Formula & System & Method & Remark & Result \\
\hline
Si(100)-(2×1):Cl with one Cl per dimer Si atom & one impact of a neutral 25 eV Xe atom, perpendicular incidence, path 1.91 Å from one Si lying 1.2 Å below the top and 0.14 Å from a second Si lying 2.5 Å below the top, slab temperature 0 K, depths referenced to the highest host atom, positive downward & r²SCAN molecular dynamics & one trajectory, not a mean & E$_k$(projectile) at t = 1.3 fs 25.04 eV; E$_k$(projectile) at t = 11.6 fs 24.97 eV; E$_k$(projectile) at t = 22.3 fs 24.53 eV; E$_k$(projectile) at t = 33.2 fs 23.32 eV; E$_k$(projectile) at t = 44.5 fs 21.68 eV; E$_k$(projectile) at t = 56.1 fs 20.94 eV \\
reconstructed, unterminated β-Si$_3$N$_4$(0001) slab & one impact of a neutral 50 eV Ar atom, polar angle 0°, aim offset 0.1 Å from the middle of the largest open gap between the top atoms, incoming line 0.24 Å from N (1.7 Å below top) and 1.54 Å from Si (1.9 Å below top), 0 K substrate, depths below the host's highest atom, negative above it & r²SCAN molecular dynamics & one trajectory, not a mean & E$_k$(projectile) at t = 38.7 fs 5.18 eV; E$_k$(projectile) at t = 83.9 fs 0.18 eV; E$_k$(projectile) at t = 150.9 fs 3.37 eV; E$_k$(projectile) at t = 201.3 fs 3.95 eV; E$_k$(projectile) at t = 229.1 fs 4.36 eV \\
bare Al$_2$O$_3$(0001) in the α phase & one impact of a neutral 25 eV Ar atom, incident along the normal, on a line that passes 0.74 Å from O 0.1 Å below the top and 1.36 Å from Al at the top, slab at 0 K, depths below the host's highest atom, negative above it & r²SCAN molecular dynamics & the total energy wasn't well conserved; one trajectory, not a mean & E$_k$(projectile) at t = 1.2 fs 25.03 eV; E$_k$(projectile) at t = 7.1 fs 25.05 eV; E$_k$(projectile) at t = 13 fs 24.75 eV; E$_k$(projectile) at t = 18.9 fs 22.07 eV; E$_k$(projectile) at t = 26.5 fs 10.05 eV; E$_k$(projectile) at t = 43.7 fs 0.76 eV \\
bare W(110) slab & one impact of a neutral 75 eV Ar atom, perpendicular incidence, nominal impact point 0.1 Å from the topmost W, incidence axis 0.10 Å from W in the top layer and 1.48 Å from W 2.1 Å below that layer, T$_s$ = 0 K, depth zero at the host's topmost atom and increasing into the bulk & r²SCAN molecular dynamics & one trajectory, not a mean & E$_k$(projectile) at t = 0.7 fs 75.02 eV; E$_k$(projectile) at t = 4.1 fs 75.00 eV; E$_k$(projectile) at t = 7.5 fs 74.88 eV; E$_k$(projectile) at t = 10.9 fs 74.00 eV; E$_k$(projectile) at t = 14.4 fs 63.41 eV; E$_k$(projectile) at t = 18.5 fs 3.38 eV \\
bare ($\bar{1}$11)-oriented monoclinic HfO$_2$ surface & one impact of a neutral 5 eV H atom, incidence: normal, impact parameters: 0.80 Å (O, 1.2 Å deep) and 1.59 Å (Hf, 1.2 Å deep), slab temperature: 0 K, depth origin: topmost host atom, positive downward & r²SCAN molecular dynamics & the total energy wasn't well conserved; one trajectory, not a mean & E$_k$(projectile) at t = 235.2 fs 0.33 eV \\
bare α-quartz SiO$_2$(0001), siloxane-reconstructed & one impact of a neutral 25 eV Ar atom, incident at 90° to the surface plane, undeflected path 1.66 and 1.59 Å from O atoms at the top and 0.2 Å below it, respectively, target temperature 0 K, depth increasing inward from the highest host atom & r²SCAN molecular dynamics & one trajectory, not a mean & E$_k$(projectile) at t = 1.2 fs 25.02 eV; E$_k$(projectile) at t = 7.1 fs 24.83 eV; E$_k$(projectile) at t = 13.1 fs 23.52 eV; E$_k$(projectile) at t = 19.4 fs 18.85 eV; E$_k$(projectile) at t = 22.2 fs 16.07 eV; E$_k$(projectile) at t = 26.8 fs 12.44 eV \\
Cl/Si$_{0.5}$Ge$_{0.5}$(100)-(2×1) at a coverage of 1 Cl per dimer atom & one impact of a neutral 50 eV Ar atom, incident along the surface normal, aim point 0.1 Å from the topmost Si, trajectory 0.64 Å from Cl (1.9 Å above the top) and 0.10 Å from a top Si, T = 0 K, depth measured down from the topmost host atom (negative above) & r²SCAN molecular dynamics & one trajectory, not a mean & E$_k$(projectile) at t = 0.8 fs 50.01 eV; E$_k$(projectile) at t = 5 fs 49.93 eV; E$_k$(projectile) at t = 9.2 fs 48.97 eV; E$_k$(projectile) at t = 13.5 fs 42.88 eV; E$_k$(projectile) at t = 18.5 fs 23.32 eV; E$_k$(projectile) at t = 26 fs 13.58 eV \\
(111) face of copper, initially clean, with 9.1 Cl per nm² added & one impact of a neutral 35 eV Ar atom, 0° off-normal, 0 K slab, initial line of flight 0.84 Å from Cl (1.6 Å above z = 0) and 0.17 Å from Cu (0.4 Å below), depth z positive into the slab from the outermost host atom & r²SCAN molecular dynamics & one trajectory, not a mean & E$_k$(projectile) at t = 38.1 fs 11.63 eV; E$_k$(projectile) at t = 56.4 fs 7.70 eV; E$_k$(projectile) at t = 94.1 fs 4.13 eV; E$_k$(projectile) at t = 138 fs 4.37 eV; E$_k$(projectile) at t = 166.2 fs 4.42 eV \\
bare TiN(100) & one impact of a neutral 25 eV H atom, incident along the normal, on a line that passes 1.08 Å from N at the top and 1.12 Å from Ti 0.2 Å below the top, slab at 0 K, depths below the host's highest atom, negative above it & r²SCAN molecular dynamics & the total energy wasn't well conserved; one trajectory, not a mean; leaves out the loss to the electrons, which may be larger & E$_k$(projectile) at t = 0.1 fs 25.49 eV; E$_k$(projectile) at t = 1 fs 25.84 eV; E$_k$(projectile) at t = 1.9 fs 25.89 eV; E$_k$(projectile) at t = 2.8 fs 24.55 eV; E$_k$(projectile) at t = 3.8 fs 20.96 eV; E$_k$(projectile) at t = 4.8 fs 22.88 eV \\